DFT-HSE06 run on anatase (TiO2), Cr atom occupying a Ti lattice site (CrTi), overall spin moment 1 μB when the defect charge is +3, 2 μB when it is +2 (remark: the same atoms are lower as another defect; the spin is unsure; the host also self-traps holes; such energies were too low in their lab check) finished: vertical photoionization energy (hole release from charge +3) = 1.85 eV
r²SCAN on HSE06 geometries run on wurtzite AlN (space group P63mc), Mg on Al's site next to Sc on Al's site, charge 0, spin 1/2, about Cs symmetry, nucleus: N with 3 Al at 1.90 to 1.91 Å and 1 Mg at 2.21 Å, with the most spin (remark: in a test radical the isotropic part was over 25% off the all-electron value) finished: isotropic ¹⁴N hyperfine coupling a = 30.3 MHz, axial ¹⁴N hyperfine coupling b (A∥ = a + 2b) = 26.2 MHz
HISS run on O_i in the interfacial region of HfO2 on Si(001), 7.1 Å into the amorphous HfO2 from interface 2, the lower (001) face of Si against HfO2, bonded to 2 Hf + 1 O at charge 0, bonded to 3 Hf at charge -2 (remark: one site in one model; one charge is only metastable; includes a wider rearrangement of the stack; not converged with the cell's size; its depth differs with its charge; the same calculation in HSE06 missed its lab check) finished: transition level above valence band of Si (0/-2) = -1.04 eV
RPBE//r²SCAN+rVV10 run on (110) ZnF2, ligand transfer F* + SiCl3(CH3) → Cl* + SiFCl2(CH3), which hands Cl to a top Zn atom (originally bonded to 5 F), A = 1.65 nm² per surface cell (remark: not checked against measurements) finished: energy of the most strongly bound state found (relative to the separated reactants) = -0.44 eV, reaction energy (from the most strongly bound state found to the separated products) = -0.09 eV
LC-ωPBE-D3(BJ)/SMD//B3LYP-D4 run on Si(NHSiH3)(NH2)2-NHSiH3 + N(CH3)4⁺/OH⁻ reaction in water (Si–N cleavage, silicon nitride cluster model), extra explicit H2O: 3, etchant: 1 mol/L, preassociated, mechanism: associative, path: alternative to lowest found (remark: this method missed its lab check; ωB97M-V's Si-N barriers are far below those from measured etch rates) finished: Gibbs energy barrier at 25 °C (largest rise from the reactants or any minimum reached first) = 52.7 kJ/mol
DFT-HSE06 run on polar orthorhombic HfO2 (space group Pca2_1) with 3.12% of the cations replaced by Sr and 6.25% by Nb, fully relaxed, single Hf29Nb2SrO64 SQS (remark: not checked against measurements) finished: Hill bulk modulus = 206 GPa, Hill shear modulus = 112 GPa
DD-PBE0 on HSE06 geometries run on rutile SnO2, Al atom occupying a Sn lattice site complexed with a Ta atom occupying a Sn lattice site (AlSn–TaSn), charge +1, spin 1/2, about Cs symmetry, nucleus: Sn with 6 O at 2.07 to 2.08 Å, 4.6 Å from the atom with the most spin finished: net spin on the atom (in its Voronoi cell) = -0.001 electrons
DFT-HSE06 run on cubic Y2O3 (space group Ia-3), N on O's site next to N on O's site, charge +3, spin 1/2, about C1 symmetry, nucleus: O with 4 Y at 2.15 to 2.39 Å, 4.01 Å from the atom with the most spin finished: isotropic ¹⁷O hyperfine coupling a = -0.84 MHz, axial ¹⁷O hyperfine coupling b (A∥ = a + 2b) = -1.50 MHz, quadrupole coupling eQVzz/h of ¹⁷O = -1.36 MHz, field-gradient asymmetry η = 0.75, net spin on the atom (in its Voronoi cell) = 0.011 electrons, net p spin on the atom (in its PAW sphere) = 0.007 electrons
r²SCAN on HSE06 geometries run on monoclinic ZrO2 (space group P21/c), Cl on O's site next to N on O's site, charge +1, spin 1/2, on the O site with 3 Zr at a mean 2.09 Å and the O site with 3 Zr at a mean 2.09 Å, about C1 symmetry, nucleus: O with 3 Zr at 2.04 to 2.22 Å, 2.77 Å from the atom with the most spin (remark: this charge is never the stable one) finished: quadrupole coupling eQVzz/h of ¹⁷O = -0.71 MHz, net spin on the atom (in its Voronoi cell) = 0.036 electrons
harmonic transition-state theory on RPBE//rev-vdW-DF2 run on adsorbed SiH4 reacting with adsorbed F to give adsorbed SiH3 plus adsorbed HF on the Si-terminated (10-12) surface of TaSi2 precovered with 15.7 F per nm², lateral cell area: 1.53 nm² (remark: the surface itself rearranges; the layer rearranges into a lower form than its reference; an adsorbed state may be short-lived; it may split as it lands; the layer rearranges into a higher form than its reference, and a lower one may exist; the layer has a lower arrangement that the search missed; the search may have missed a lower arrangement of the layer; may include a further rebuilding of the surface; a lower path, on which other bonds change too, may exist) finished: log10 of the forward rate constant in s⁻¹ (200 °C, per site at unit coverages) = -22.8, log10 of the forward rate constant in s⁻¹ (300 °C, per site at unit coverages) = -16.9, log10 of the forward rate constant in s⁻¹ (400 °C, per site at unit coverages) = -12.7
rev-vdW-DF2 run on Si2H6 on Si-terminated C54 TiSi2(111) with preadsorbed CH3 (10.3 nm⁻²), lateral cell area: 1.36 nm² (remark: this method missed its lab check on clean surfaces; the surface itself rearranges; the layer rearranges into a lower form than its reference; an adsorbed state may be short-lived; the layer has a lower arrangement that the search missed; may include a further rebuilding of the surface) finished: adsorption energy (negative if bound) = -0.31 eV
DFT-r2SCAN run on InAs (space group F-43m), in shear on (111) along [11-2], other stresses relaxed finished: lowest phonon frequency (over a small supercell's wavevectors without the translations, negative if imaginary, at 31.5% shear strain) = 0.84 THz
HSE06 ΔSCF run on SiO2/Si0.75Ge0.25(110) strained to Si, Si atom (bonded to 1 P at 2.34 Å, 2 Si at 2.35 to 2.36 Å and 1 Ge at 2.45 Å; bonded to the added P; 0.8 Å into the Si0.75Ge0.25 from the interface) at a Si dangling bond (backed by two O and one Si) with P in place of the Si (charge 0; 1.5 Å into the amorphous SiO2 from the interface) in a stack (remark: atoms' shifts narrowly missed their lab check; one small model of the interface; the frozen core made Si's shifts 12% too large in test molecules) finished: core-level Si 2p binding-energy shift (relative to the mean line inside the Si0.75Ge0.25 without the defect) = -0.11 eV
r²SCAN molecular dynamics run on clean W(100), one impact of a neutral 25 eV He atom, target at 0 K, bombarded at normal incidence, line of incidence 1.45 and 1.70 Å from two W atoms in the top surface plane, depth zero at the highest host atom, negative on the vacuum side (remark: one trajectory, not a mean) finished: distance from the projectile to its nearest atom (at 0.4 fs) = 3.49 Å, distance from the projectile to its nearest atom (at 2.3 fs) = 2.91 Å, distance from the projectile to its nearest atom (at 4.1 fs) = 2.37 Å, distance from the projectile to its nearest atom (at 6 fs) = 1.90 Å, distance from the projectile to its nearest atom (at 8 fs) = 1.57 Å, distance from the projectile to its nearest atom (at 10.1 fs) = 1.51 Å
r²SCAN+rVV10 run on (10-10) LaCl3, top La atom (originally bonded to 8 Cl) carrying 2 NH2 (the surface has 2 Cl fewer), A = 1.96 nm² per surface cell finished: Bader charge of the La atom = 2.14 e, total Bader charge of the ligands = -1.28 e, outward displacement of the La atom = -0.03 Å, length of the La atom's shortest bond to the surface = 2.90 Å, number of the La atom's remaining bonds to the surface = 6
DFT-HSE06 run on CaF2 (space group Fm-3m), C on F's site (remark: an unsure finite-size correction; the host's gap may be too narrow) finished: transition level above valence band (+5/+3) = 2.74 eV, transition level below conduction band (+5/+3) = 6.70 eV
ωB97M-V//r²SCAN+rVV10 run on hydroxylated bixbyite In2O3(111) surface with a bridging OH density of 3.4 nm⁻², reaction OH* + H2S → SH* + H2O (surface group's replacement), lateral cell area of 1.78 nm² (remark: not checked against measurements; a barrierless path may exist; the product isn't quite the equation's; the saddle may be that of another motion) finished: activation barrier (from an intermediate) = 0.15 eV, transition-state energy (relative to the separated reactants) = -0.52 eV, reverse barrier (from an intermediate) = 0.55 eV, overall barrier (largest rise from any state to a later one, desorption included) = 0.49 eV
PBE0-D3(BJ)/SMD//B3LYP-D4 with 12 explicit outer waters run on aqueous-phase conversion of [WO3(OH)]⁻ to [WO2(C4H4O5)(OH)]⁻ by C4H6O5 with release of H2O, ligand, in any protonation state: L-malate (remark: not checked against measurements, and ωB97M-V/SMD's mean absolute error on binding constants is 2.5 log units) finished: log10 of the equilibrium constant at 25 °C = 8.1
PBEsol ΔSCF on r²SCAN+rVV10 geometries run on a-Ta2O5 (4.7 OH/nm²), C atom (in C7H12HfNO; bonded to 3 H and N; one of 2 alike) of the adsorbed product of the step O-Hf(C5H5)(NMe2)2* + H2O → O-Hf(C5H5)(NMe2)(OH)* + HNMe2 (earlier: HfCp(NMe2)3 binds at O-H and loses NMe2 as HNMe2), coverage 0.79 × 10¹⁴ cm⁻² (remark: its lab check passed, but had no case like this; one small patch, and a learned potential made the glass; the surface is metastable, as it has a lower form; the product may have lower forms) finished: core-level C 1s binding energy (from the vacuum level of the adsorbate-free surface, calibrated to one measured line) = 290.16 eV
optB88-vdW//rev-vdW-DF2 run on Cl loss from adsorbed RhCl(CO)2 to give Rh(CO)2* and Cl* on the Al/Rh termination of RhAl(110) after preadsorption of 5.9 CH3/nm², lateral cell area: 1.01 nm² (remark: the same calculation in rev-vdW-DF2 missed its lab check on clean surfaces' barriers; it may split as it lands; no saddle, as the path falls straight to the products; the top lies below the separated reactants or products) finished: energy of the proposed path's top above the adsorbed reactant = -0.07 eV
HSE06 on r²SCAN geometries run on amorphous InGaO_x (In/Ga = 1/1), O atom (bonded to 3 Ga; 3.27 Å from the defect) at interstitial H (charge +1; as a hydroxyl; nearest metals Ga at 2.4 Å, Ga at 2.4 Å, In at 2.8 Å, In at 2.9 Å and Ga at 3.0 Å) (remark: such values missed their lab check; a learned potential made the glass; includes a lasting rearrangement of the glass) finished: quadrupole coupling C_Q of ¹⁷O = 4.15 MHz
DFT-PBEsol run on Co2Si (space group No. 62), randomly distributed Co_Si substitutional defects, 9% Si-site defects, equivalent to 3.1 in every 100 lattice sites, spins initialized ferromagnetically (remark: any ferromagnetism of this host is weak, and may not be real) finished: mean size of an atom's magnetic moment = 0.36 μB, largest size of an atom's magnetic moment = 1.73 μB
DFT-HSE06 run on Ga on As's site near the interface of Al2O3 on cation-terminated In0.5Ga0.5As(001), 8.0 Å into the In0.5Ga0.5As from interface 1, the upper cation-terminated (001) face of In0.5Ga0.5As against Al2O3, at a site bonded to 2 Ga + 2 In (remark: one site in one model) finished: net spin moment (charge state +2) = 0.00 μB, length of the Ga atom's shortest bond, to Ga (charge state +2) = 2.423 Å, intrinsic atomic orbital (IAO) charge of the Ga atom (charge state +2) = 0.04 e
ωB97M-V/SMD//B3LYP-D4 run on second transition state in the aqueous cleavage of the Si-Si bond of Si(OH)3-Si(SiH3)(GeH3)2 (a cluster model of SiGe) by F⁻, 3 further explicit waters, etchant at 1 mol/L, associative path; at this point: Si-Si breaks finished: Si-Si Wiberg bond order (bond to the leaving group) = 0.50, intrinsic atomic orbital charge on the central Si = 1.77 e, intrinsic atomic orbital charge on the leaving Si = -0.37 e
harmonic transition-state theory on r²SCAN+rVV10//rev-vdW-DF2 run on reaction Cu(hfac)2* → Cu(CF3C(O)CC(CF3)O)(hfac)* + H* on Al-terminated θ-CuAl2(001) precovered with 10.9 H per nm², 1.83 nm² cell, hfac: hexafluoroacetylacetonate (remark: the same calculation in rev-vdW-DF2 missed its lab check on clean surfaces' barriers; the barrier may be too high, as the path starts above the reactants' lowest state; the surface itself rearranges; the layer rearranges into a higher form than its reference, and a lower one may exist; a lower path, on which other bonds change too, may exist; may be too fast, as any rise to the separated fragments isn't counted; further bonds break past the saddle) finished: log10 of the reaction probability per collision from the gas (300 °C, if the layer doesn't block it) = 0.0
r²SCAN ΔSCF on r²SCAN+rVV10 geometries run on hydroxylated α-Al2O3(0001) surface with 15.3 bridging OH groups per nm², O atom (in C6H14O3V; bonded to C and V; accepting an H bond from O; one of 2 alike) of the adsorbed product of the step O-H* + VO(OiPr)3 → O-VO(OiPr)2* + iPrOH, coverage 0.73 × 10¹⁴ cm⁻² (remark: not checked against measurements; the product may have lower forms) finished: core-level O 1s binding-energy shift (relative to O bonded to C and V in gaseous VO(OiPr)3) = -0.82 eV, initial-state part of the O 1s shift (relative to O bonded to C and V in gaseous VO(OiPr)3) = -0.04 eV, final-state (screening) part of the O 1s shift (relative to O bonded to C and V in gaseous VO(OiPr)3) = -0.78 eV
HSE06 on r²SCAN geometries run on amorphous InZnO_x (In/Zn = 1/2), Zn atom (bonded to 4 O at 1.95 to 2.01 Å), defect-free, melt-quenched sample 6 (remark: such values missed their lab check; a learned potential made the glass; the sign means little, as η is near 1) finished: quadrupole coupling C_Q of ⁶⁷Zn = 6.1 MHz
harmonic transition-state theory on rev-vdW-DF2 run on Ir(100): BHOC(CH3)(CHC(CH3)(O))* -> BOC(CH3)(CHC(CH3)(O))* + H* (remark: this method missed its lab check on barriers; the saddle is mainly another motion than the bond's breaking) finished: log10 of the forward rate constant in s⁻¹ (200 °C) = 12.3, log10 of the forward rate constant in s⁻¹ (300 °C) = 12.4, log10 of the forward rate constant in s⁻¹ (400 °C) = 12.5, log10 of the backward rate constant in s⁻¹ (300 °C, per site at unit coverages) = 2.8
PBEsol ΔSCF on r²SCAN+rVV10 geometries run on hydroxylated monoclinic HfO2 (-111) facet with 2.3 terminal OH and 2.3 μ-OH groups per nm², O atom (in C3NiO3; bonded to C; one of 3 alike) of the adsorbed product of the step Ni(CO)4 → Ni(CO)3* + CO, coverage 0.76 × 10¹⁴ cm⁻² (remark: its lab check passed, but had no case like this; the product may have lower forms; less sure, as electrons probably drifted into a level that the hole pulls down) finished: core-level O 1s binding energy (from the vacuum level of the adsorbate-free surface, calibrated to one measured line) = 538.68 eV, core-level O 1s binding-energy shift (relative to the substrate's own line) = 3.33 eV
rev-vdW-DF2 run on NH2* on hfac-precovered Rh(211) (1.7 hfac/nm²), 1.78 nm² cell, hfac: hexafluoroacetylacetonate (remark: this method missed its lab check on clean surfaces; the layer has a lower arrangement that the search missed; the search may have missed a lower arrangement of the layer) finished: formation energy (against NH3(g) and H2(g)) = -1.08 eV
PBEsol ΔSCF on r²SCAN+rVV10 geometries run on clean Ni(111), Si atom (in SiH3; bonded to 3 H, and to 3 Ni of the surface) of the adsorbed product of the step SiH4 → SiH3* + H*, coverage 1.20 × 10¹⁴ cm⁻² (remark: not checked against measurements; the product may have lower forms) finished: core-level Si 2p3/2 binding-energy shift (relative to Si bonded to 4 H in gaseous SiH4, after adding the adsorbate-free surface's work function) = -1.98 eV
DFT-PBEsol run on vacancy-compensated Er-doped Pca2₁ HfO2, Er on 6.25% of cation sites and vacancies on 1.56% of O sites, (111) film with εxx = εyy = +2% in the film plane, one Hf30Er2O63 SQS supercell, homogeneous reversal, former spacer layers carrying the polarization afterwards and former polar layers acting as spacers (remark: not checked against measurements; another path to the same state is lower) finished: switching barrier = 72.2 meV per formula unit